Within DFT (PBEsol), a titanium-for-tantalum substitution (Ti_Ta) (site 1 of 3) in TaNbC2 (P3m1, no. 156) (1 out of 12) is found to have a lattice constant a of 3.139 Å, a lattice constant c of 15.37 Å, a mean distance from the doped site to its 6 nearest neighbours of 2.198 Å and a change in volume per atom of -0.349 %.
Within PBE+D3(BJ), a substitutional chlorine dopant (Cl_Se) in selenium (P3_121, no. 152) (Cl doping level: 5.56%) is found to have a lattice constant a of 3.997 Å, a lattice constant c of 5.218 Å, a mean distance from the doped site to its 2 nearest neighbours of 2.636 Å and a change in volume per atom of -0.781 %.
Within PBE+D3(BJ), a nitrogen-for-sulfur substitution (N_S) (site 4 of 4) in WMo2ReS8 (Imm2, no. 44) (N doping level: 12.5%) is found to have a lattice constant a of 3.103 Å, a lattice constant b of 24.01 Å, a lattice constant c of 5.367 Å, a mean distance from the doped site to its 3 nearest neighbours of 2.048 Å and a change in volume per atom of -3.132 %.
Within DFT (PBEsol), a zirconium-for-tungsten substitution (Zr_W) (site 2 of 3) in W7Mo (P-4m2, no. 115) (Zr doping level: 7.14%) is found to have a lattice constant a of 5.071 Å, a lattice constant c of 5.035 Å, a mean distance from the doped site to its 14 nearest neighbours of 2.961 Å and a change in volume per atom of 1.599 %.
An arsenic-for-tin substitution (As_Sn) (6-fold site) in Zr10Sn7 (P-31m, no. 162) (1 out of 14) was studied in DFT (PBEsol), where its lattice constant a equals 8.544 Å, its lattice constant c equals 5.850 Å, its mean distance from the doped site to its 6 nearest neighbours equals 2.659 Å and its change in volume per atom equals -1.237 %.
Within DFT (PBEsol), a vanadium-for-tungsten substitution in WMoGe2Si2 (P4mm, no. 99) (1 out of 4) is found to have a lattice constant a of 3.242 Å, a lattice constant c of 8.015 Å, a mean distance from the doped site to its 10 nearest neighbours of 2.630 Å and a change in volume per atom of -0.586 %.
Within DFT (PBEsol), ZrNbC2 (R-3m, no. 166) is found to have a lattice constant a of 3.211 Å and a lattice constant c of 15.79 Å.
Within DFT (PBEsol), a zinc-for-gallium substitution (Zn_Ga) in YScGaN3 (P3m1, no. 156) (1 out of 4) is found to have a lattice constant a of 3.247 Å, a lattice constant c of 7.658 Å, a mean distance from the doped site to its 6 nearest neighbours of 2.251 Å and a change in volume per atom of 0.470 %.
An iridium-for-rhodium substitution (Ir_Rh) in LiRhF6 (R-3, no. 148) (1 out of 4) was studied in DFT (PBE), where its lattice constant a equals 5.215 Å, its lattice constant c equals 13.62 Å, its mean distance from the doped site to its 6 nearest neighbours equals 1.907 Å and its change in volume per atom equals 0.871 %.
A niobium-for-titanium substitution (Nb_Ti) in titanium nitride fluoride (I4_1md, no. 109) (1 out of 10) was studied in DFT (PBEsol), where its lattice constant a equals 3.879 Å, its lattice constant c equals 9.898 Å, its mean distance from the doped site to its 5 nearest neighbours equals 1.978 Å and its change in volume per atom equals 1.237 %.
SnSSe (P3m1) was studied in PBE+D3(BJ), where its lattice constant a equals 3.754 Å and its lattice constant c equals 17.71 Å.
A freestanding sheet of SiSSe was studied in DFT (PBE), where its lattice constant a equals 3.406 Å, its mean distance to the nearest neighbour equals 2.388 Å, its height between the outermost atoms equals 2.759 Å and its mean distance from Si to its 6 nearest neighbours equals 2.403 Å.
A tin-for-aluminum substitution (Sn_Al) (next to 6 Al and 8 Ru) in Ru2Al3 (I4/mmm, no. 139) (1 out of 15) was studied in DFT (PBE), where its lattice constant a equals 3.119 Å, its lattice constant c equals 14.47 Å, its mean distance from the doped site to its 14 nearest neighbours equals 2.866 Å and its change in volume per atom equals 1.928 %.
In4AlP3Sb2 (R3m) was studied in DFT (PBEsol), where its lattice constant a equals 4.284 Å, its lattice constant c equals 52.53 Å, its density equals 4.910 g/cm³, its mean distance to the nearest neighbour equals 2.546 Å and its shortest distance between two atoms equals 2.364 Å.
Within DFT (PBEsol), Sb substituting for Si (site 4 of 4) in ZrTiSi4 (Amm2) (1 in 20) is found to have a lattice constant a of 3.630 Å, a lattice constant b of 3.625 Å, a lattice constant c of 14.11 Å, a mean distance from the doped site to its 10 nearest neighbours of 2.829 Å and a change in volume per atom of 2.247 %.
pyrite-type copper diselenide was studied in DFT (PBE), where its lattice constant a equals 6.176 Å, its density equals 6.246 g/cm³, its mean distance to the nearest neighbour equals 2.442 Å and its shortest distance between two atoms equals 2.367 Å. When it is measured, a = 6.123 Å (pyrite, synthesized under high pressure).
Within rev-vdW-DF2, a tantalum-for-tungsten substitution (Ta_W) in WMoSe2Te2 (P-6m2, no. 187) (1 out of 4) is found to have a lattice constant a of 3.430 Å, a lattice constant c of 13.61 Å, a mean distance from the doped site to its 6 nearest neighbours of 2.778 Å and a change in volume per atom of 1.153 %.
Pb substituting for Si in LaCuSi (P63/mmc) (1 in 8) was studied in DFT (PBEsol), where its lattice constant a equals 4.248 Å, its lattice constant c equals 8.170 Å, its mean distance from the doped site to its 3 nearest neighbours equals 2.629 Å and its change in volume per atom equals 2.674 %.
Within DFT-LDA, a zinc-for-tin substitution (Zn_Sn) in Au5Sn (R32, no. 155) (1 out of 4) is found to have a lattice constant a of 4.988 Å, a lattice constant c of 14.36 Å, a mean distance from the doped site to its 12 nearest neighbours of 2.843 Å and a change in volume per atom of -1.707 %.
Within DFT (PBE), a silicon-for-gallium substitution (Si_Ga) (site 2 of 2) in ScGa2AlO6 (R3, no. 146) (1 out of 8) is found to have a lattice constant a of 5.055 Å, a lattice constant c of 13.86 Å, a mean distance from the doped site to its 6 nearest neighbours of 1.844 Å and a change in volume per atom of 0.410 %.
Au substituting for Cd (site 1 of 2) in CdZnS2 (P3m1) (12.5% Au) was studied in DFT (PBEsol), where its lattice constant a equals 3.910 Å, its lattice constant c equals 13.10 Å, its mean distance from the doped site to its 4 nearest neighbours equals 2.438 Å and its change in volume per atom equals -1.066 %.
A nitrogen-for-carbon substitution (N_C) (site 2 of 3) in Ta3NbC3 (R3m, no. 160) (1 out of 12) was studied in DFT (PBEsol), where its lattice constant a equals 3.108 Å, its lattice constant c equals 30.40 Å, its mean distance from the doped site to its 6 nearest neighbours equals 2.193 Å and its change in volume per atom equals -0.364 %.
Within r2SCAN meta-GGA, bixbyite In2O3 (Ia-3) is found to have a lattice constant a of 10.18 Å. Measurements on it find a = 10.118 Å (bcc cubic).
A boron-for-carbon substitution (B_C) (next to 1 Nb, 3 Ta and 2 Ti) in TiTa2NbC4 (P2/m, no. 10) (B doping level: 6.25%) was studied in DFT (PBEsol), where its lattice constant a equals 5.413 Å, its lattice constant b equals 3.124 Å, its lattice constant c equals 5.420 Å, its mean distance from the doped site to its 6 nearest neighbours equals 2.233 Å and its change in volume per atom equals 0.533 %.
Within DFT (PBE), a chlorine-for-oxygen substitution (Cl_O) in copper(II) oxide (P4_2/mmc, no. 131) (+1% equibiaxial strain parallel to (001), Cl doping level 25%) is found to have a lattice constant a of 2.988 Å, a lattice constant c of 5.665 Å, a mean distance from the doped site to its 4 nearest neighbours of 2.250 Å and a change in volume per atom of 10.20 %.
CuPt-type GaInAs2 was studied in r2SCAN meta-GGA, where its lattice constant a equals 4.164 Å, its lattice constant c equals 20.47 Å, its density equals 5.418 g/cm³, its mean distance to the nearest neighbour equals 2.503 Å and its shortest distance between two atoms equals 2.447 Å.
Pb substituting for Ga (next to 3 As and 1 P) in CuPt-ordered Ga2PAs (R3m) (1 in 14) was studied in DFT (PBE), where its lattice constant a equals 4.023 Å, its lattice constant c equals 19.73 Å, its mean distance from the doped site to its 4 nearest neighbours equals 2.719 Å and its change in volume per atom equals 3.636 %.
P substituting for Se (next to 1 Mo and 2 W) in TaW2MoSe8 (Pmm2) (1 in 16) was studied in PBE+D3(BJ), where its lattice constant a equals 3.320 Å, its lattice constant b equals 12.50 Å, its lattice constant c equals 5.750 Å, its mean distance from the doped site to its 3 nearest neighbours equals 2.416 Å and its change in volume per atom equals -1.259 %.
A nitrogen-for-sulfur substitution (N_S) in PtSnS (P2_13, no. 198) (1 out of 8) was studied in DFT (PBEsol), where its lattice constant a equals 6.060 Å, its mean distance from the doped site to its 4 nearest neighbours equals 2.304 Å and its change in volume per atom equals -2.449 %.
Within PBE+D3(BJ), a vanadium-for-molybdenum substitution in WMoS4 (P-3m1, no. 164) (1 out of 8) is found to have a lattice constant a of 3.155 Å, a lattice constant c of 24.00 Å, a mean distance from the doped site to its 6 nearest neighbours of 2.343 Å and a change in volume per atom of -0.617 %.
Within PBE+D3(BJ), an aluminum-for-gallium substitution (Al_Ga) (site 1 of 4) in Ga4Se3S (P3m1, no. 156) (1 out of 16) is found to have a lattice constant a of 3.734 Å, a lattice constant c of 15.94 Å, a mean distance from the doped site to its 4 nearest neighbours of 2.372 Å and a change in volume per atom of -0.114 %.
L11 NiCu was studied in DFT (PBEsol), where its lattice constant a equals 2.472 Å, its lattice constant c equals 12.20 Å, its density equals 9.433 g/cm³, its mean distance to the nearest neighbour equals 2.472 Å and its shortest distance between two atoms equals 2.472 Å.